Q: What does PBEsol give for La2 Mg1 N1 Tl1 (space group P4/mmm, tetragonal)?
A: The density of states within about 0.2 eV of the Fermi energy is 0.366 states/eV per atom, the shear modulus (VRH average) is 44.72 GPa, the Hill-averaged Young's modulus is 111.6 GPa, the single-crystal elastic constant C11 is 153.8 GPa, the single-crystal elastic constant C12 is 26.07 GPa and the single-crystal elastic constant C13 is 53.12 GPa.

Q: What does LDA give for Ag1 Cu1 Sn1 Y2 (space group Amm2, orthorhombic) (at 6 GPa)?
A: The density of states within about 0.2 eV of the Fermi energy is 0.699 states/eV per atom.

Q: What does GFN1-xTB (tight binding) give for Mo1 S3 (space group Imma, orthorhombic) (+1% biaxial strain in the (001) plane)?
A: The density of states within about 0.2 eV of the Fermi energy is 0.500 states/eV per atom, the strain energy Es is 1.649 meV atom⁻¹ and the avg. in-plane stress (+ = tension) is 1.574 GPa.

Q: What does LDA (VWN) give for epsilon-FeSi-type NiSi (-1% biaxial strain in the (001) plane)?
A: The density of states within about 0.2 eV of the Fermi energy is 0.325 states/eV per atom.

Q: What does PBEsol give for Cu1 Mg1 Si2 Sr1 (space group I-4m2, tetragonal)?
A: The density of states within about 0.2 eV of the Fermi energy is 0.236 states/eV per atom, the shear modulus (VRH average) is 50.48 GPa, the Hill-averaged Young's modulus is 122.2 GPa, the single-crystal elastic constant C11 is 123.7 GPa, the single-crystal elastic constant C12 is 40.54 GPa and the single-crystal elastic constant C13 is 40.69 GPa.

Q: What does PBEsol give for Pt4Pd3In (space group I4/mmm) (on the lattice of Pt4Pd3Al)?
A: The density of states within about 0.2 eV of the Fermi energy is 1.188 states/eV per atom.

Task: estimate the r²SCAN result for Cu1 Ni1 Zn1 (space group Imma, orthorhombic) (on the lattice of MgNiCu).
Answer: density of states within about 0.2 eV of the Fermi energy 0.632 states/eV per atom, isotropically averaged Drude plasma energy 5.447 eV and mean ρ0 × λ over crystal directions 8.457 10⁻¹⁶ Ω m²

Task: estimate the TM result for Al1 Cu1 (space group P6/mmm, hexagonal) (+2.4% uniaxial strain along [1-100]).
Answer: density of states within about 0.2 eV of the Fermi energy 0.304 states/eV per atom and uniaxial tensile stress (negative in compression) 3.409 GPa

Q: What does r2SCAN+SOC give for Al3 V1 W2 (space group P4/mmm, tetragonal) (on the lattice of Ta3W2V)?
A: The density of states within about 0.2 eV of the Fermi energy is 0.736 states/eV per atom, the maximum spin magnetic moment on a single atom is 2.648 Bohr magnetons and the maximum absolute site-resolved orbital moment m_orb is 0.028 Bohr magnetons.

Q: What does r2SCAN+SOC give for Al3 Ir2 Mg3 Rh1 (space group P-62m, hexagonal)?
A: The density of states within about 0.2 eV of the Fermi energy is 0.372 states/eV per atom.

Q: What does HSE12s give for ordered Sn0.25Si0.25Ge0.5 (space group P3m1, trigonal) (at 1.5 GPa)?
A: The density of states within about 0.2 eV of the Fermi energy is 0.015 states/eV per atom.

Task: estimate the vdW-DF-cx result for Ca1 Ir2 Si1 Sn1 (space group I4mm, tetragonal).
Answer: density of states within about 0.2 eV of the Fermi energy 0.303 states/eV per atom

Task: estimate the r²SCAN result for Au1 Ca2 Ga3 (space group Cm, monoclinic) (-1.6% uniaxial strain along [001]).
Answer: density of states within about 0.2 eV of the Fermi energy 0.359 states/eV per atom, strain energy Es 1.278 meV atom⁻¹ and uniaxial tensile stress (negative in compression) -1.393 GPa

Task: estimate the vdW-DF3-opt1 result for Cd1 Sn4 Te5 (space group I4, tetragonal).
Answer: density of states within about 0.2 eV of the Fermi energy 0.097 states/eV per atom

Task: estimate the HISS result for P1 Ti1 (space group P-6m2, hexagonal).
Answer: density of states within about 0.2 eV of the Fermi energy 0.162 states/eV per atom, spin polarisation in the vicinity of the Fermi level 28.20 % and maximum spin magnetic moment on a single atom 0.708 Bohr magnetons

Task: estimate the SG4 result for ZrRuRhZn (space group Pmmm).
Answer: density of states within about 0.2 eV of the Fermi energy 0.592 states/eV per atom and average vF 3.812 10⁵ m/s